With r2SCAN meta-GGA, we obtain for diffusion of the interstitial H in bulk rock-salt TiN (remark: not checked against measurements) an activation barrier for migration of 0.29 eV.
Calculations on Ru migration by the vacancy mechanism in MoP (P-6m2) (on P's site, paired with a vacancy of P) with RPBE on r2SCAN geometries (remark: not checked against measurements; an upper bound; a lower path may be missing; activation energies built on it missed their lab check) yield an Em in the (001) plane of 1.94 eV, an Em (3D), upper bound of 3.11 eV and a highest transition-state energy among the impurity hops, referenced to the ground-state impurity–vacancy complex of 1.32 eV.
Calculations on the Y adatom on Al-terminated D019 Al3Y(10-11) (without reconstruction, thermodynamically most stable termination) with r2SCAN meta-GGA (remark: this method missed its lab check on pure metals' adatoms; its lowest form is Y on Al's site plus Al adatom; uses lower magnetic states in which it wasn't relaxed; this ideal face wouldn't be stable in equilibrium) yield an Em (∥ [010]) of 0.74 eV, a total activation energy of diffusion (E_form + E_mig) in the [010] direction, stoichiometric crystal at 300 °C of 2.21 eV and a migration barrier along [010] relative to the lowest metastable state on the path of 0.35 eV.
Calculations on V_Ru-mediated W_Ru diffusion in hcp ruthenium metal (path: the lowest for long-range travel) with DFT (PBEsol) yield a migration energy ΔEm of 2.45 eV.
Calculations on an adsorbed Al atom on Al/Ru-terminated Ru2Al3(112) (Os2Al3 structure) (without reconstruction, thermodynamically most stable termination) with DFT (PBEsol) (remark: the same calculation in r2SCAN missed its lab check on pure metals' adatoms; this ideal face wouldn't be stable in equilibrium; uses lower magnetic states in which it wasn't relaxed) yield an Em (∥ [-110]) of 0.82 eV.
Calculations on vacancy-mediated Cu diffusion in TaC (tantalum monocarbide) (#225) (occupying the Ta lattice site, associated with a missing Ta atom) with HSE06 on r2SCAN geometries (remark: not checked against measurements; a hybrid on so coarse a k-mesh is unreliable in a metal; activation energies built on it missed their lab check) yield an Em (3D) of 4.28 eV.
With PBEsol on r2SCAN geometries, we obtain for vacancy-mediated Fe diffusion in RuAl (ruthenium monoaluminide) (#221) (occupying the Al lattice site, associated with a missing Al atom) (remark: not checked against measurements; activation energies built on it missed their lab check) an Em (3D) of 3.97 eV and a highest transition-state energy among the impurity hops, referenced to the ground-state impurity–vacancy complex of 3.97 eV.
Calculations on Ti migration by the vacancy mechanism in monoclinic HfO2 (P21/c) (path: the lowest for long-range travel along one line, on Hf's site, paired with a vacancy of Hf, charge -4) with r2SCAN meta-GGA (remark: not checked against measurements) yield a migration energy ΔEm of 2.37 eV.
With PBEsol on r2SCAN geometries, we obtain for Al migration by the interstitial mechanism in TiB2 (P6/mmm) (remark: not checked against measurements) an Em in the (001) plane of 2.29 eV, an Em (3D) of 2.66 eV, an E_int − E_min, with E_int for the true interstitial and E_min for the lowest-energy form, on a host site of 2.21 eV and a migration barrier for purely interstitial diffusion, without occupying a host lattice site of 0.09 eV.
With r2SCAN meta-GGA, we obtain for Si_i migration in Mo2N (dimolybdenum nitride) (#141) (remark: not checked against measurements; the host's order may not be its lowest; the perfect host can distort, which makes this less sure; a lower, rearranged form of the interstitial may be missing; a lower, disordered structure isn't counted) an Em in the (001) plane of 1.71 eV, an Em (3D) of 2.23 eV and a dissolution energy of Si at the rate-limiting saddle point (reference: bulk silicon) of 5.00 eV.
With DFT (PBEsol), we obtain for diffusion of the O self-interstitial in bulk rock-salt MgO (charge -2) (remark: not checked against measurements; no finite-size charge correction) an activation barrier for migration of 0.32 eV.
With RPBE, we obtain for diffusion of the Mo self-interstitial along the (114)[1-10] symmetric tilt grain boundary in C11b MoSi2 (remark: not checked against measurements; a path might leave an antisite behind) an activation energy for migration along [1-10] of 2.23 eV.
With DFT (PBEsol), we obtain for a single ruthenium atom adsorbed on the silicon-terminated (210) face of RuSi in the CsCl structure (without reconstruction, thermodynamically most stable termination) (remark: the same calculation in r2SCAN missed its lab check on pure metals' adatoms; a lower path may exist; uses lower magnetic states in which it wasn't relaxed; this ideal face wouldn't be stable in equilibrium) a migration barrier across [001] of 3.46 eV and an Ea of diffusion ⊥ [001], formation energy included, stoichiometric crystal at 300 °C of 4.51 eV.
With DFT (PBEsol), we obtain for C_i migration in alpha-quartz germanium oxide (path: the lowest for long-range travel along one line, charge 0) (remark: not checked against measurements) a migration energy ΔEm of 2.31 eV.
With RPBE, we obtain for a Si interstitial (Si_i) in ScSi (scandium monosilicide) (#63) (remark: the same calculation in r2SCAN missed its lab check on diffusion in compounds; a lower path may exist) an Em along b of 1.71 eV and a Qb (formation plus migration), stoichiometric composition at 300 °C of 4.75 eV.
Calculations on Mn migration by the interstitial mechanism in diamond cubic Si (Fd-3m) (path: the lowest for long-range travel, charge +1) with HSE06 hybrid DFT yield a migration energy ΔEm of 0.61 eV.
Calculations on the Ni adatom on Ni-terminated δ-Ni2Si(100) (without reconstruction, thermodynamically most stable termination) with RPBE (remark: the same calculation in r2SCAN missed its lab check on pure metals' adatoms; a lower path may exist) yield a migration barrier across [010] of 1.37 eV and an Ea of diffusion ⊥ [010], formation energy included, stoichiometric crystal at 300 °C of 1.70 eV.
Calculations on Cu migration by the interstitial mechanism in Nb4N3 (I4/mmm) with optB86b-vdW on r2SCAN geometries (remark: not checked against measurements; a lower path may be missing) yield an Em in the (001) plane of 3.76 eV, an Em (3D), upper bound of 5.37 eV and a dissolution energy of Cu at the rate-limiting saddle point (reference: bulk copper) of 6.48 eV.
Calculations on vacancy-mediated Mo diffusion in TiSi2 (titanium disilicide) (#70) (substituting for Ti, as a complex with a vacant Ti site, axes ordered a < b < c) with r2SCAN meta-GGA (remark: not checked against measurements; activation energies built on it missed their lab check) yield an Em (3D) of 5.25 eV and a highest transition-state energy among the impurity hops, referenced to the ground-state impurity–vacancy complex of 5.25 eV.
With RPBE, we obtain for the vacancy left by removing one Al atom from the Al/Hf-terminated (001) surface of CrB-type HfAl (surface reconstruction not considered) (remark: the same calculation in r2SCAN missed its lab check on pure metals' adatoms; this ideal face wouldn't be stable in equilibrium) an Em (∥ [100]) of 0.71 eV and a total activation energy of diffusion (E_form + E_mig) in the [100] direction, stoichiometric crystal at 300 °C of 1.49 eV.
Calculations on Ge migration by the vacancy mechanism in Au (Fm-3m) (path: the lowest for long-range travel, on Au's site, paired with a vacancy of Au) with DFT (PBEsol) yield a migration energy ΔEm of 0.52 eV.
Calculations on Ta diffusion via vacancies in Ta2C (ditantalum carbide) (#164) (diffusion of a constituent element) with optB86b-vdW on r2SCAN geometries (remark: not checked against measurements; activation energies built on it missed their lab check) yield an Em in the (001) plane of 2.97 eV and an Em (3D), upper bound of 5.74 eV.
Calculations on F_i migration in fcc nickel (path: the lowest for long-range travel) with DFT (PBEsol) yield a migration energy ΔEm of 0.46 eV.
Calculations on vacancy-mediated Ag diffusion in Ti (titanium) (#194) (occupying the Ti lattice site, associated with a missing Ti atom) with optB86b-vdW on r2SCAN geometries (remark: not checked against measurements) yield an Em in the (001) plane of 0.70 eV, an Em (3D), upper bound of 0.86 eV, a highest transition-state energy among the impurity hops, referenced to the ground-state impurity–vacancy complex of 0.70 eV and an impurity–vacancy binding energy (positive if attractive) of 0.15 eV.
With RPBE on r2SCAN geometries, we obtain for Zr diffusion via vacancies in Zr (zirconium) (#194) (diffusion of a constituent element) (remark: not checked against measurements) an Em in the (001) plane of 0.61 eV and an Em (3D), upper bound of 0.69 eV.
With r2SCAN meta-GGA, we obtain for F migration by the vacancy mechanism in bixbyite In2O3 (Ia-3) (path: the lowest for long-range travel, on O's site, paired with a vacancy of O, charge +3) (remark: the pair may not be bound; not checked against measurements) a migration energy ΔEm of 1.11 eV.
With r2SCAN meta-GGA, we obtain for H migration by the interstitial mechanism in zinc-blende AlAs (F-43m) (path: the lowest for long-range travel, charge -1) (remark: not checked against measurements) a migration energy ΔEm of 1.31 eV, an activation volume for migration (positive when the barrier increases with pressure) of 2.3 Å3, a biaxial strain sensitivity of the activation energy for migration, (001) plane, tension positive, signed minimum over orientations of -117 meV/%, a strain derivative of the migration barrier for biaxial strain in the (001) plane (tensile positive), maximum over orientations of 41 meV/%, a (∂Em/∂ε)_min over orientations, uniaxial stress along [110], tension positive of -133 meV/% and an upper limit over orientations of the slope of hopping barrier versus tensile strain, uniaxial loading along [110] of 20 meV/%.
Calculations on the Si vacancy on the Si-terminated B20-RhSi(110) surface (without reconstruction, thermodynamically most stable termination) with DFT (PBEsol) (remark: the same calculation in r2SCAN missed its lab check on pure metals' adatoms; a lower path may exist) yield a migration barrier across [001] of 2.23 eV and an Ea of diffusion ⊥ [001], formation energy included, stoichiometric crystal at 300 °C of 2.91 eV.
Calculations on the Pt vacancy on Al/Pt-terminated fluorite PtAl2(110) (surface reconstruction not considered) with DFT (PBEsol) (remark: the same calculation in r2SCAN missed its lab check on pure metals' adatoms; a lower path may exist; may not be converged with the cell's size; this ideal face wouldn't be stable in equilibrium) yield an Em (∥ [-110]) of 1.50 eV and a total activation energy of diffusion (E_form + E_mig) in the [-110] direction, stoichiometric crystal at 300 °C of 2.30 eV.
With PBEsol on r2SCAN geometries, we obtain for Pt_i migration in HfN (hafnium mononitride) (#225) (remark: not checked against measurements) an Em (3D) of 2.15 eV, a dissolution energy of Pt at the rate-limiting saddle point (reference: bulk platinum) of 11.19 eV, an E_int − E_min, with E_int for the true interstitial and E_min for the lowest-energy form, on a host site of 1.66 eV and a migration barrier for purely interstitial diffusion, without occupying a host lattice site of 0.49 eV.
With DFT (PBEsol), we obtain for a Rh vacancy (V_Rh) in RhAl (rhodium aluminide) (#221) (remark: the same calculation in r2SCAN missed its lab check on diffusion in compounds) a migration energy ΔEm of 3.52 eV and an activation energy for diffusion (formation + migration), stoichiometric crystal at 300 °C of 4.45 eV.
Calculations on Ge migration by the interstitial mechanism in Ti2N (P42/mnm) with RPBE on r2SCAN geometries (remark: not checked against measurements; a lower, disordered structure isn't counted) yield an Em along [001] of 0.21 eV, an Em (3D) of 2.48 eV, a dissolution energy of Ge at the rate-limiting saddle point (reference: bulk germanium) of 3.71 eV, an E_int − E_min, with E_int for the true interstitial and E_min for the lowest-energy form, on a host site of 0.00 eV and a migration barrier for purely interstitial diffusion, without occupying a host lattice site of 0.21 eV.